DFT results

## WNiP (space group P-62m, No. 189), r2SCAN-optimized geometry
HSE06 + Boltzmann transport with a constant mean free path results
remark: the same calculation in r2SCAN missed its lab check
ordinary low-field Hall coefficient RH for B ∥ a at 295 K (negative for electrons): -4.72 ×10⁻¹⁰ m³/C
295 K low-field ordinary Hall coefficient (B along c, electrons negative, holes positive): -3.52 ×10⁻¹⁰ m³/C
ordinary RH at 295 K (low-field limit, directional average, negative if electron-like): -4.32 ×10⁻¹⁰ m³/C

## Cr3Si-type V3As, r2SCAN-optimized geometry
r2SCAN + SOC + Boltzmann transport with a constant relaxation time results
remark: the same calculation in r2SCAN missed its lab check on Hall coefficients for a constant mean free path
ordinary RH at 295 K (low-field limit, negative if electron-like): 6.03 ×10⁻¹⁰ m³/C

## C14 Laves phase KNa2, r2SCAN-optimized geometry
HSE06 + Boltzmann transport with a constant mean free path results
remark: the same calculation in r2SCAN missed its lab check; a lower, magnetic state may exist
ordinary low-field Hall coefficient RH for B ∥ a at 295 K (negative for electrons): -4.04 ×10⁻¹⁰ m³/C
295 K low-field ordinary Hall coefficient (B along c, electrons negative, holes positive): -2.25 ×10⁻¹⁰ m³/C
ordinary RH at 295 K (low-field limit, directional average, negative if electron-like): -3.44 ×10⁻¹⁰ m³/C

## LiIr3 (space group Imm2), r2SCAN structure, axes a < c < b
r2SCAN + SOC + Boltzmann transport with a constant relaxation time results
remark: the same calculation in r2SCAN missed its lab check on Hall coefficients for a constant mean free path
ordinary low-field Hall coefficient RH for B ∥ a at 295 K (negative for electrons): 1.95 ×10⁻¹⁰ m³/C
ordinary RH (B ∥ b, B → 0, 295 K): 0.874 ×10⁻¹⁰ m³/C
295 K low-field ordinary Hall coefficient (B along c, electrons negative, holes positive): 2.07 ×10⁻¹⁰ m³/C
ordinary RH at 295 K (low-field limit, directional average, negative if electron-like): 1.63 ×10⁻¹⁰ m³/C

## KRh2P2 (space group I4/mmm), r2SCAN structure
PBEsol + Boltzmann transport with a constant mean free path results
remark: the same calculation in r2SCAN missed its lab check; a component's sign depends on the scattering that is assumed; so anisotropic that a polycrystal's value can lie far from the mean
ordinary low-field Hall coefficient RH for B ∥ a at 295 K (negative for electrons): -7.29 ×10⁻¹⁰ m³/C
295 K low-field ordinary Hall coefficient (B along c, electrons negative, holes positive): -7.31 ×10⁻¹⁰ m³/C
ordinary RH at 295 K (low-field limit, directional average, negative if electron-like): -7.30 ×10⁻¹⁰ m³/C

## LuAu2 (space group I4/mmm, No. 139), r2SCAN-optimized geometry
PBEsol + Boltzmann transport with a constant mean free path results
remark: the same calculation in r2SCAN missed its lab check
ordinary low-field Hall coefficient RH for B ∥ a at 295 K (negative for electrons): -2.32 ×10⁻¹⁰ m³/C
295 K low-field ordinary Hall coefficient (B along c, electrons negative, holes positive): 3.21 ×10⁻¹⁰ m³/C
ordinary RH at 295 K (low-field limit, directional average, negative if electron-like): -0.477 ×10⁻¹⁰ m³/C

## TaSn2 (space group Fddd), r2SCAN structure, axes a < b < c
PBEsol + Boltzmann transport with a constant mean free path results
remark: the same calculation in r2SCAN missed its lab check
ordinary low-field Hall coefficient RH for B ∥ a at 295 K (negative for electrons): -3.98 ×10⁻¹⁰ m³/C
ordinary RH (B ∥ b, B → 0, 295 K): 0.144 ×10⁻¹⁰ m³/C
295 K low-field ordinary Hall coefficient (B along c, electrons negative, holes positive): 1.29 ×10⁻¹⁰ m³/C
ordinary RH at 295 K (low-field limit, directional average, negative if electron-like): -0.849 ×10⁻¹⁰ m³/C

## YNiGe (space group Pnma, No. 62), at the r2SCAN equilibrium geometry, lattice constants ordered b < a < c
r2SCAN + SOC + Boltzmann transport with a constant relaxation time results
remark: the same calculation in r2SCAN missed its lab check on Hall coefficients for a constant mean free path
ordinary low-field Hall coefficient RH for B ∥ a at 295 K (negative for electrons): 6.34 ×10⁻¹⁰ m³/C
ordinary RH (B ∥ b, B → 0, 295 K): 0.303 ×10⁻¹⁰ m³/C
295 K low-field ordinary Hall coefficient (B along c, electrons negative, holes positive): 3.57 ×10⁻¹⁰ m³/C
ordinary RH at 295 K (low-field limit, directional average, negative if electron-like): 3.40 ×10⁻¹⁰ m³/C

## MoAl4 (space group Cm, No. 8), after r2SCAN structural relaxation, unit cell with c < a < b
r2SCAN + Boltzmann transport with a constant relaxation time results
remark: this method missed its lab check on Hall coefficients for a constant mean free path; the mean Hall coefficient's sign depends on the scattering that is assumed; so anisotropic that a polycrystal's value can lie far from the mean
ordinary RH at 295 K (low-field limit, directional average, negative if electron-like): -3.22 ×10⁻¹⁰ m³/C

## Li2AuSn (space group F-43m, No. 216)
r2SCAN + Boltzmann transport with electron-phonon scattering results
remark: this method missed its lab check on Hall coefficients for a constant mean free path
ordinary RH at 295 K (low-field limit, negative if electron-like): 2.29 ×10⁻¹⁰ m³/C
Hall mobility limited by electron-phonon scattering at T = 295 K: 23 cm²/Vs

## ScCu4In (space group F-43m, No. 216), r2SCAN-optimized geometry
HSE06 + Boltzmann transport with a constant mean free path results
remark: the same calculation in r2SCAN missed its lab check; the mean Hall coefficient's sign depends on the scattering that is assumed
ordinary RH at 295 K (low-field limit, negative if electron-like): 24.2 ×10⁻¹⁰ m³/C

## Li2IrIn (space group F-43m), r2SCAN structure
LAK + Boltzmann transport with a constant mean free path results
remark: the same calculation in r2SCAN missed its lab check; the mean Hall coefficient's sign depends on the scattering that is assumed
ordinary RH at 295 K (low-field limit, negative if electron-like): -0.568 ×10⁻¹⁰ m³/C

## LuPtAl (space group Pnma, No. 62), at the r2SCAN equilibrium geometry, lattice constants ordered b < a < c
LAK + Boltzmann transport with a constant mean free path results
remark: the same calculation in r2SCAN missed its lab check; the mean Hall coefficient's sign depends on the scattering that is assumed
ordinary low-field Hall coefficient RH for B ∥ a at 295 K (negative for electrons): -1.19 ×10⁻¹⁰ m³/C
ordinary RH (B ∥ b, B → 0, 295 K): -1.20 ×10⁻¹⁰ m³/C
295 K low-field ordinary Hall coefficient (B along c, electrons negative, holes positive): 1.99 ×10⁻¹⁰ m³/C
ordinary RH at 295 K (low-field limit, directional average, negative if electron-like): -0.132 ×10⁻¹⁰ m³/C

## HP-LaPdSn, r2SCAN-optimized geometry
HSE06 + Boltzmann transport with a constant mean free path results
remark: the same calculation in r2SCAN missed its lab check; so anisotropic that a polycrystal's value can lie far from the mean
ordinary low-field Hall coefficient RH for B ∥ a at 295 K (negative for electrons): 5.24 ×10⁻¹⁰ m³/C
295 K low-field ordinary Hall coefficient (B along c, electrons negative, holes positive): -36.8 ×10⁻¹⁰ m³/C
ordinary RH at 295 K (low-field limit, directional average, negative if electron-like): -8.77 ×10⁻¹⁰ m³/C

## MgGa2 (space group Pbam), r2SCAN structure, axes c < a < b
HSE06 + Boltzmann transport with a constant relaxation time results
remark: the same calculation in r2SCAN missed its lab check on Hall coefficients for a constant mean free path; so anisotropic that a polycrystal's value can lie far from the mean
ordinary low-field Hall coefficient RH for B ∥ a at 295 K (negative for electrons): 1.09 ×10⁻¹⁰ m³/C
ordinary RH (B ∥ b, B → 0, 295 K): -0.181 ×10⁻¹⁰ m³/C
295 K low-field ordinary Hall coefficient (B along c, electrons negative, holes positive): 7.39 ×10⁻¹⁰ m³/C
ordinary RH at 295 K (low-field limit, directional average, negative if electron-like): 2.77 ×10⁻¹⁰ m³/C

## Pt3Bi2Se2 (space group I213), r2SCAN structure
r2SCAN + SOC + Boltzmann transport with a constant mean free path results
remark: the same calculation in r2SCAN missed its lab check
ordinary RH at 295 K (low-field limit, negative if electron-like): -5.05 ×10⁻¹⁰ m³/C